Task: estimate the r²SCAN result for Rh2Si (Pnma, #62).
Answer: superconducting gap 0.18 meV, gap spread 34 %, London penetration depth 77 nm, coherence length 200 nm, Sommerfeld coefficient with phonon enhancement 8.2 mJ/(K² mol of formula units) and states of both spins at Fermi level 0.78 per eV per atom